Calculated properties

1. Pd3S (Cmcm): r2SCAN net magnetic moment μ 0.00 μB per atom